DFT results

HSE gives the (11-20) facet of Ba-La-Au compound BaLaAu4 (P6/mmm) (film thickness 9.5 Å) a density of electronic states g(E) within roughly 0.2 eV on either side of the Fermi level of 0.432 states/eV per atom.
HSE predicts that the (001) facet of Pd-Au-Zn compound Pd8AuZn2 (C2/m) (film thickness 11.8 Å) has a density of electronic states g(E) within roughly 0.2 eV on either side of the Fermi level of 0.457 states/eV per atom.
GGA-PBEsol predicts that the (010) facet of Sr-Zn-Ga compound Sr2ZnGa2 (C2/m) (film thickness 9.4 Å) has a density of electronic states g(E) within roughly 0.2 eV on either side of the Fermi level of 0.633 states/eV per atom.
HSE predicts that the (001) surface of Pd4Te (P-421c) (14.4 Å film) has a density of electronic states g(E) within roughly 0.2 eV on either side of the Fermi level of 0.423 states/eV per atom.
GGA-PBEsol gives the (010) facet of La-Rh-Ga compound La3Rh4Ga2 (C2/m) (film thickness 4.2 Å) a density of electronic states g(E) within roughly 0.2 eV on either side of the Fermi level of 0.762 states/eV per atom.
GGA-PBEsol predicts that the (0001) facet of Ag-Al compound Ag6Al (R-3) (film thickness 7.0 Å) (remark: doubtful) has a density of electronic states g(E) within roughly 0.2 eV on either side of the Fermi level of 0.355 states/eV per atom.
HSE gives the (110) surface of Rh2Sn (Pnma) (6.7 Å film) a density of electronic states g(E) within roughly 0.2 eV on either side of the Fermi level of 0.493 states/eV per atom.
r²SCAN gives a (110)-oriented film of Pd-Cu-Zn compound PdCu4Zn5 (roughly 8 Å in thickness, outermost Zn sites occupied by Cd) (remark: doubtful) a density of electronic states g(E) within roughly 0.2 eV on either side of the Fermi level of 0.364 states/eV per atom.
PBEsol+SOC predicts that the (11-20) facet of vanadium monosulfide (P-6m2) (film thickness 6.2 Å) has a density of electronic states g(E) within roughly 0.2 eV on either side of the Fermi level of 0.692 states/eV per atom, a largest on-site spin moment of 1.412 Bohr magnetons and a maximum absolute local orbital moment of 0.020 Bohr magnetons.
HSE predicts that the (110) facet of Zr-Cu-Zn compound ZrCu2Zn (Fm-3m) (film thickness 6.5 Å) has a density of electronic states g(E) within roughly 0.2 eV on either side of the Fermi level of 0.491 states/eV per atom.
GGA-PBEsol predicts that the (110) surface of TiWB2 (Amm2) (4.4 Å film) has a density of electronic states g(E) within roughly 0.2 eV on either side of the Fermi level of 0.674 states/eV per atom.
HSE gives the (11-20) facet of Mn-Co compound MnCo3 (P-6m2) (film thickness 6.1 Å) a density of electronic states g(E) within roughly 0.2 eV on either side of the Fermi level of 0.211 states/eV per atom and a degree of spin polarisation around EF of -5.24 %.
r²SCAN gives the (100) surface of Pd8Au (I4/mmm) (4.1 Å film) a density of electronic states g(E) within roughly 0.2 eV on either side of the Fermi level of 2.367 states/eV per atom.
GGA-PBEsol gives the (100) facet of Ru-Rh-Ni compound RuRhNi2 (I-4m2) (film thickness 5.4 Å) a density of electronic states g(E) within roughly 0.2 eV on either side of the Fermi level of 1.730 states/eV per atom.
GGA-PBEsol gives the (110) facet of Mg-Y-Ag compound Mg2YAg (F-43m) (film thickness 7.4 Å) a density of electronic states g(E) within roughly 0.2 eV on either side of the Fermi level of 0.885 states/eV per atom.
vdW-DF predicts that the (11-20) facet of nickel tin antimonide (Ni2SnSb) (P-6m2) (film thickness 5.9 Å) has a density of electronic states g(E) within roughly 0.2 eV on either side of the Fermi level of 0.547 states/eV per atom.
HSE gives a (010)-oriented film of Al-Cu compound AlCu (roughly 8 angstroms thick, using the ordered phase's crystallographic axes) (remark: doubtful) a density of electronic states g(E) within roughly 0.2 eV on either side of the Fermi level of 0.298 states/eV per atom.
LDA predicts that the (110) surface of CrAs2 (C2/m) (8.8 Å film) (remark: doubtful) has a density of electronic states g(E) within roughly 0.2 eV on either side of the Fermi level of 0.910 states/eV per atom.
HSE gives Ti2Nb3N5 (C2/m) a density of electronic states g(E) within roughly 0.2 eV on either side of the Fermi level of 0.346 states/eV per atom.
r²SCAN+SOC gives the (100) facet of V-Au compound V5Au (Cmmm) (film thickness 6.5 Å) a density of electronic states g(E) within roughly 0.2 eV on either side of the Fermi level of 1.284 states/eV per atom.
BLYP predicts that the (100) facet of Ca-Cu-Zn compound CaCu2Zn2 (I4/mmm) (film thickness 6.2 Å) has a density of electronic states g(E) within roughly 0.2 eV on either side of the Fermi level of 0.392 states/eV per atom.
rev-vdW-DF2 predicts that a free-standing 2D crystal of NbMoS2Se2 (Cm) (1 monolayer) has a density of electronic states g(E) within roughly 0.2 eV on either side of the Fermi level of 0.574 states/eV per atom.
LDA gives the (001) facet of iridium indium oxide (IrIn2O6) (P42/mnm) (film thickness 4.9 Å) a density of electronic states g(E) within roughly 0.2 eV on either side of the Fermi level of 0.717 states/eV per atom and a largest on-site spin moment of 0.000 Bohr magnetons.
r²SCAN gives the (311) surface of L12 Pt3Sn (Pm-3m) (7.2 Å film) a density of electronic states g(E) within roughly 0.2 eV on either side of the Fermi level of 0.657 states/eV per atom.